Computed values

Experimentally, HfRh (phase not stated) has a formation enthalpy of -191.6 kJ/mol, or -0.9929 eV/atom (calorimeter at 1400 K, high-temperature mixing calorimetry).
Task: estimate the DFT (PBE) result for HfRh [Cmcm, orthorhombic].
Answer: formation energy -0.8 eV/atom

Task: estimate the r2SCAN meta-GGA result for CaLaCuO4 [I4mm, tetragonal] (non-spin-polarized).
Answer: computed band gap 0.0 eV

Task: estimate the r2SCAN meta-GGA result for EuGaSnH [P3m1].
Answer: size of the swelling with its H 3.7 %

Q: What does r²SCANh give for FeVO3 [R-3]?
A: The computed band gap is 1.0 eV.

Q: What does r²SCAN+rVV10 give for (H3O)K3(HSO4)4 [P1, triclinic]?
A: The volume is 12 Å³/atom.

Task: estimate the r²SCAN+rVV10 result for KCrS2 [R-3m].
Answer: density 3.20 g/cm³, energy above competing phases -67 meV/atom and cohesive energy 3.99 eV/atom

Q: What does HSE06 hybrid DFT give for Cs3AuSe [R3c, rhombohedral]?
A: The computed least direct gap is 2.38 eV.

Q: What does PBE with spin-orbit coupling in second variation give for Heusler Ni2MnGe [Fm-3m, cubic]?
A: The orbital moment of the most magnetic atom in PBE is 0.018 μB.

Q: What does DFT (PBE) give for CsAgCu2Se2 [C2/m, monoclinic]?
A: The density is 4.46 g/cm³, the energy above competing phases is -5 meV/atom and the cohesive energy is 3.06 eV/atom.

Task: estimate the r²SCAN+U result for CuVF8 [P2/c].
Answer: density 3.52 g/cm³ and energy above competing phases 20 meV/atom

Q: What does DFT (PBE) give for DyPd2Sb [P6_3/mmc, hexagonal] (remark: 4f moments left out)?
A: The magnetic moment is 0.0 μB/atom.

Q: What does r2SCAN meta-GGA give for Cr3FeB2 [F222, orthorhombic]?
A: The magnetic moment is 0.4 μB/atom.

When MnF2 (P42/mnm) is measured, the band gap is 9.0 eV (rutile).
Q: What does HSE06 hybrid DFT give for rutile MnF2 [P42/mnm]?
A: The computed least direct gap is 4.86 eV.

Q: What does r2SCAN meta-GGA give for Nd3Mn4Rh9B2 [P6/mmm, hexagonal]?
A: The formation energy is -0.6 eV/atom.

Q: What does DFT (PBE) give for Y2CrVO6 [P2_1/c, monoclinic]?
A: The largest atomic moment is 2.29 μB, the magnetisation is 0.00 T and the lead of parallel spins over the best other order is -21 meV per magnetic atom.

Q: What does r²SCAN+rVV10 give for IO3 [C2/m]?
A: The magnetic moment is 0.0 μB/atom.